DFT results

Crystal & Space group & Theory & Result \\
\hline
MgCd2Se3 & Imm2 & DD-RSH-CAM with spin-orbit coupling & computed DD-RSH-CAM E_g(min. direct) − E_g(fundamental) 0.00 eV \\
Hf3IrCu2 & P-3m1, No. 164 & r²SCAN & average volume per atom 17 Å³ per atom \\
Cu2CdGeTe3S & Cm, No. 8 & r²SCAN+rVV10 & crystal density 5.85 g/cm³; formation energy with respect to competing phases 34 meV per atom; atomisation energy per atom 3.29 eV atom⁻¹ \\
GeNbTe6 & Pm & r²SCAN+rVV10 & magnetization M 0.0 μ_B/atom \\
ZnScGaO4 & R3m, No. 160 & DD-RSH-CAM with spin-orbit coupling & computed VBM–CBM gap 5.6 eV \\
Ca2HgZnS4 & I-4, No. 82 & r²SCAN & average volume per atom 26 Å³ per atom \\
Ge3As2P & C2/m, No. 12 & r²SCAN+rVV10 & magnetization M 0.0 μ_B/atom \\
CuSn2Sb3 & Cc & r²SCAN+rVV10 & bulk modulus B_0 52 GPa \\